{"compound": "PbZnS₂", "space_group": "I4/mcm", "method": "PET-OMAD-S (machine-learned potential)", "volume [Å³ per atom]": 20.2}
{"compound": "BaAl₂ZrO₆", "space_group": "P4/mmm", "method": "SevenNet-l3i5 (machine-learned potential)", "remark": "without LO-TO splitting", "highest zone-center phonon frequency [cm⁻¹]": 902}
{"compound": "rhombohedral AgBiSe₂", "space_group": "R3̄m", "system": "(101̄0) in-plane biaxial strain of -0.8%", "method": "DFT-PBE", "strain normal to the (10-10) plane [%]": 0.801}
{"compound": "Au2BaSnO4", "space_group": "P-3m1", "method": "MACE-MPA-0 (machine-learned potential)", "formation energy [eV per atom]": -1.12}
{"compound": "Bi₄SeTe₅", "system": "freestanding sheet", "method": "DFT-PBE", "hole mass (harmonic mean over directions) [m_e]": 0.689}
{"compound": "Co₂PdPt", "space_group": "P2₁/m", "system": "cell parameters taken from Co₂PdNi", "method": "DFT-PBEsol", "calculated band gap [eV]": 0.00}
{"compound": "Li₂HfMoO₆", "space_group": "R3", "system": "(0001) in-plane biaxial strain of +0.8%", "method": "revPBE", "energy relative to the unstrained cell [meV/atom]": 1.277, "mean in-plane stress, positive in tension [GPa]": 2.062}
{"compound": "Na₈VO₆", "space_group": "P1", "method": "PBE+U", "largest spin moment on one atom [μB]": 0.970}